## YPt2Ge (space group P63/mmc), neutral Ge antisite on the Y site (GeY), 32-atom cell, from the pure elements
PET-OMAD-S (machine-learned potential) results
formation energy: 2.98 eV

## RhCu (space group I41/amd)
HSE06 hybrid DFT results
computed band gap: 0.00 eV